Task: estimate the HSE06 hybrid DFT result for YSc2InN4 (space group #123).
Answer: calculated band-gap energy 1.2 eV

Task: estimate the r2SCAN+D3(BJ) result for CdSb2S4 (space group #12).
Answer: ρ_calc 4.691 g/cc, mean distance to the closest neighbouring atom 2.539 Å, length of lattice vector a 13.05 Å, b lattice parameter 3.867 Å, lattice parameter c 14.96 Å and lattice parameter β (conventional cell) 114.7 deg

Q: What does r2SCAN meta-GGA give for CuSnBi (space group F-43m) (at 3 GPa)?
A: The lowest zone-center optical phonon frequency (negative if imaginary) is 85.69 cm-1.

Task: estimate the r2SCAN meta-GGA result for NaHClBr (space group Cm) (+1.5% biaxial strain in the (100) plane).
Answer: static dielectric constant ε0 7

Task: estimate the N12 result for ordered In0.5Ga0.5N (space group #166) (ε_biax = +1.6% in the (10-10) plane).
Answer: mean atomic volume 11 Å³ per atom

Task: estimate the HSE06 hybrid DFT result for CaScZn4 (space group Pmmm) (-2% biaxial strain in the (001) plane).
Answer: lowest zone-center optical phonon frequency (negative if imaginary) 92.18 cm-1

Q: What does DFT (PBEsol) give for HfTeH2 (space group #160)?
A: The mean atomic volume is 13 Å³ per atom.

Q: What does HSE06 hybrid DFT give for wurtz-stannite Ag2CdSiS4 (ε_biax = +0.8% in the (010) plane)?
A: The mean atomic volume is 23 Å³ per atom.